Calculated properties

crystal; space group; case; functional; remark; substitutional energy [eV]
Mg3TeO6; R-3; N substituting for O (site 1 of 2), 1 in 24; MACE-MPA-0 (machine-learned potential); -; 5.18
HfN3TiZr; P3m1; Mo-on-Hf substitution, 1/4 substitution; PET-OMat-S (machine-learned potential); -; 2.90
GeO8Sn3; Immm; F-on-O substitution (site 1 of 3), 1/16 substitution; DFT-LDA; doubtful: it includes the strain energy of another functional's geometry; 0.31
monoclinic hafnium oxide; -; Bi-on-Hf substitution, 1/8 substitution; GGA-PBE; doubtful; 8.31
Nb3Re2Sc; Cm; Mg-on-Sc substitution, 1/6 substitution; GGA-PBE; -; 1.16
Al3Ga5N8; P3m1; Si-on-Ga substitution (site 2 of 5), 1/15 substitution; PET-OMat-S (machine-learned potential); -; -0.96
Al2Li3; R-3m; Sn-on-Al substitution, +1% (0001) biaxial strain ({111} of the parent cubic lattice), 1 out of 14 replaced; GGA-PBE; doubtful: it includes the strain energy of another functional's geometry; -0.44
Co3GeNiSi3; R3; Cu-on-Ge substitution, 1/4 substitution; GGA-PBEsol; -; -0.06
Ru; Fm-3m; Fe substituting for Ru, 1 in 27; DFT-LDA; doubtful: it includes the strain energy of another functional's geometry; 0.21
AlNiY; P31m; Li-on-Ni substitution (9-fold site), 1/9 substitution; r2SCAN meta-GGA; -; 1.21
MgZn3O4; I-42m; Fe substituting for Zn (site 2 of 2), 1 in 12; GGA-PBE; -; 1.26
NiPtSi2; Pmn21; Al-on-Ni substitution, 1/8 substitution; r2SCAN meta-GGA; doubtful: it includes the strain energy of another functional's geometry; 1.74
Al2C4Ta3Ti3; P3m1; Ge-on-Al substitution (next to 6 Al and 6 Ta), 1/8 substitution; PET-OMat-S (machine-learned potential); -; 0.11
half-Heusler TiPtSn; F-43m; V substituting for Ti, 1 in 8; PET-OMat-S+D3(BJ) (machine-learned potential); -; 1.59
GaZnInO4; R3m; P substituting for O (next to 1 Ga and 3 In), 1 in 16; r2SCAN+D3(BJ); -; 6.97
ClKO3 phase II; -; Rb-on-K substitution, 1/7 substitution; GGA-PBEsol; -; -0.02
tetragonal Fe2B; I4/mcm; Mn substituting for Fe, 1 in 16; GGA-PBEsol; -; -0.03
beta-nickel diarsenide; -; Co-on-Ni substitution, 1/8 substitution; r2SCAN meta-GGA; -; -0.05
AlInN3Sc; P3m1; O-on-N substitution (next to 3 Al and 3 Sc), 1/12 substitution; RPBE; doubtful: it includes the strain energy of another functional's geometry; -1.81
strontium titanate; R3m; Bi-on-Ti substitution, 1/7 substitution; r2SCAN+rVV10; -; 9.23
hexagonal lithium phosphide; -; Si-on-P substitution, doped at 1 in 18, biaxially strained by +2% in the (0001) plane; AM05; doubtful: it includes the strain energy of another functional's geometry; 2.60
O6Sn2TiZr; R3m; In-on-Zr substitution, 1/4 substitution; PW91; doubtful: it includes the strain energy of another functional's geometry; 6.89
GaInP2; C2/m; As-on-P substitution, 1/18 substitution; GGA-PBE; -; -0.03
C2NbTa; R-3m; Sc-on-Ta substitution, 1/8 substitution; r2SCAN meta-GGA; -; -1.10
TaW3C4; Pmm2; B substituting for C (next to 2 Ta and 4 W), 1 in 16; r2SCAN+rVV10; doubtful: it includes the strain energy of another functional's geometry; 1.21
CoNiSi4; R-3m; Pt-on-Ni substitution, 1/4 substitution; GGA-PBEsol; -; 0.17
SnGeO4; P2/c; N substituting for O (next to 1 Ge and 2 Sn), 1 in 16; DFT-LDA; doubtful: it includes the strain energy of another functional's geometry; 4.28
AuCuHf2Si4; P-4m2; Ag-on-Cu substitution, 1/4 substitution; MACE-MPA-0 (machine-learned potential); -; 0.79
magnesium indium sulfide; I41/amd; Si-on-In substitution, 1/8 substitution; RPBE; doubtful: it includes the strain energy of another functional's geometry; 1.57
silver copper sulfide; Pnma; P-on-S substitution, 1/8 substitution; GGA-PBEsol; -; 0.52
SnSi3; R3; As substituting for Sn (site 3 of 3), 1 in 6; GGA-PBE; -; 0.12
As2Ga3P; P3m1; Be-on-Ga substitution (next to 3 As and 1 P), 1/12 substitution; GGA-PBE; -; 0.63